Calculated properties

Mo (110), bare, reaction AlEt3 → C6H14Al* + H* (by C-H scission; AlEt3 = triethylaluminium) at a full inhibitor layer of butanethiol (bound by BuSH → C4H9S* + ½ H2; 5.9 per nm²), less one molecule per cell,, 1.54 nm² cell / r²SCAN+rVV10 (remark: an unconfirmed saddle; the inhibitors move aside, over an unknown barrier) / q_Bader of the reacting Mo atom at the transition state 0.35 e / q_Bader of the reacting C atom at the transition state -0.79 e / q_Bader of the reacting H atom at the transition state -0.21 e